Calculated properties

Calculations on CuAu3Sn4Sb4 (No. 215) with LDA (VWN) (remark: doubtful: it includes the strain energy of another functional's geometry) yield an energy of mixing from AuSnSb and CuSnSb in the F-43m structure of 7.946 meV/atom.